Q: What does r2SCAN give for ZrPdPt$_2$ (space group P4/mmm)?
A: The EFG V$_{zz}$ (Zr) is -2.11 ×10²¹ V/m², the η$_Q$(Zr) is 0.00, the Zr quadrupolar coupling constant C$_Q$ (absolute value) is 8.97 MHz, the highest nuclear quadrupole resonance frequency of zirconium is 2.69 MHz, the EFG V$_{zz}$ (Pd) is -6.84 ×10²¹ V/m² and the η$_Q$(Pd) is 0.00.

Task: estimate the r2SCAN result for YCu$_2$Si (space group Cmcm).
Answer: minimum Cu–Si interatomic distance 2.46 Å and minimum Y–Si interatomic distance 2.88 Å

Q: What does r2SCAN give for TaRuRh2 (space group P4/mmm)?
A: The R at λ = 450 nm is 62 %, the R at λ = 550 nm is 60 %, the R at λ = 633 nm is 57 % and the R at λ = 650 nm is 55 %.

Task: estimate the r2SCAN+rVV10 result for La6PtP2S3 (space group C2/m).
Answer: ρλ figure of merit along the worst transport axis 47.8 ×10⁻¹⁶ Ω m² and current spin polarization 2 %